Computed values

ScTiNi [P-62m] / SevenNet-0 (machine-learned potential) / G_H 14.67 GPa / E_Hill 42.13 GPa / c11 130.7 GPa / c12 103.6 GPa / c13 100.1 GPa / c33 116.6 GPa
triclinic Sc2W2C3 [P-1], tantalum-on-tungsten substitution (Ta_W), 1 in 10 / r2SCAN / electronic density of states near the Fermi level (within about 0.4 eV) 0.315 states/eV per atom